DFT results

According to r²SCAN shifted to the HSE06 gap+SOC, monoclinic I6KRb5 (C2/m) has a refractive index at long wavelengths of 1.70, an electronic permittivity of 2.90, a refractive index at 589 nm of 1.74, a birefringence at long wavelengths of 0.000, a birefringence at 589 nm of 0.000 and a Abbe number of 26.
According to r²SCAN shifted to the HSE06 gap, orthorhombic BaO9TeW2 (Pnma) has a refractive index at long wavelengths of 2.09, an electronic permittivity of 4.35, a refractive index at 589 nm of 2.15, a birefringence at long wavelengths of 0.116, a birefringence at 589 nm of 0.130 and a Abbe number of 24.
According to r²SCAN+U shifted to the HSE06 gap, monoclinic Co3O16P4 (P21/c) has a refractive index at long wavelengths of 2.70, an electronic permittivity of 7.29, a refractive index at 589 nm of 2.37, a birefringence at long wavelengths of 0.324, a birefringence at 589 nm of 1.940 and an onset of direct absorption at 1 per μm of 0.90 eV.
At the r²SCAN shifted to the HSE06 gap level, K2ScCrS4 (P2/m) shows a refractive index at long wavelengths of 2.38, an electronic permittivity of 5.66, a refractive index at 589 nm of 2.58, a birefringence at long wavelengths of 0.208, a birefringence at 589 nm of 0.313 and an onset of direct absorption at 1 per μm of 2.72 eV.
According to r²SCAN shifted to the HSE06 gap, NaAgTc2O8 (P-3m1) has a refractive index at long wavelengths of 2.05, an electronic permittivity of 4.19, a refractive index at 589 nm of 2.15, a birefringence at long wavelengths of 0.048, a birefringence at 589 nm of 0.070 and a Abbe number of 13.
At the r²SCAN+rVV10 shifted to the HSE06 gap level, triclinic C16H13ClO3 (P-1) shows a refractive index at long wavelengths of 1.79, an electronic permittivity of 3.20, a refractive index at 589 nm of 1.85, a birefringence at long wavelengths of 0.316, a birefringence at 589 nm of 0.352 and a Abbe number of 15.
At the r²SCAN shifted to the HSE06 gap level, monoclinic O3SrTe (P21/c) shows a refractive index at long wavelengths of 1.89, an electronic permittivity of 3.56, a refractive index at 589 nm of 1.93, a birefringence at long wavelengths of 0.125, a birefringence at 589 nm of 0.137 and a Abbe number of 31.
According to r²SCAN+U shifted to the HSE06 gap, Cu2NiAsO6 (C2/c) has a refractive index at long wavelengths of 2.53, an electronic permittivity of 6.38, a refractive index at 589 nm of 2.91, a birefringence at long wavelengths of 0.268, a birefringence at 589 nm of 0.463 and an onset of direct absorption at 1 per μm of 2.45 eV.